Calculated properties

| compound | theory | remark | result |
|---|---|---|---|
| S vacancy in free-standing monolayer 2H-MoS2 under 2% biaxial tensile strain | DFT-HSE06 | not checked against measurements | formation energy when neutral (from α-S) 3.21 eV; formation energy when neutral (Mo-rich) 1.76 eV; formation energy when neutral (S-rich) 3.21 eV |
| Nb_W defect in freestanding single-layer 2H-WSe2 at +4% biaxial strain | rev-vdW-DF2 | not checked against measurements | formation energy when neutral (from bcc Nb and bcc W) -1.11 eV |
| free-standing 2H-MoTe2 monolayer with an adsorbed Na atom | DFT-HSE06 | not checked against measurements | formation energy when neutral (from bcc Na) 0.01 eV |
| free-standing 2H-WS2 monolayer with S at the W site | DFT-HSE06 | not checked against measurements | formation energy when neutral (from α-S and bcc W) 6.94 eV; formation energy when neutral (W-rich) 8.31 eV; formation energy when neutral (S-rich) 4.19 eV |
| free-standing 2H-MoSe2 monolayer with Pt at the Mo site | r2SCAN+rVV10 | a lower bound, as the guest's own compounds aren't counted; not checked against measurements | formation energy when neutral (Mo-rich, with Pt from fcc Pt) 3.89 eV; formation energy when neutral (Se-rich, with Pt from fcc Pt) 1.84 eV |